F diffusion along the coincidence interface of Mo(110) with Ti-terminated TiN(111), matched at 14:13 surface cells, rotated by 0.8°, TiN strained by 0.2% and -2.7%
functional: RPBE
remark: the same calculation in r2SCAN missed its lab check; an idealized interface
energy of substitutional F relative to the lowest-energy F configuration there: 0.93 eV
energy of F in the interstitial position above its ground-state configuration there: 0.00 eV

F diffusing along the Cu(111)/TiN(111) CSL interface (N termination), matched at 4:3 surface cells, rotated by 30°, TiN strained by -2.4% and -2.4%
functional: r²SCAN
remark: this method missed its lab check; an idealized interface
energy of substitutional F relative to the lowest-energy F configuration there: 0.00 eV
ΔE(F_Cu–V_Cu) vs. the lowest-energy F configuration there: 0.08 eV